r²SCAN+U run on Cs2Ni3InF12 [R-3m] finished: net moment = 0.00 μB/atom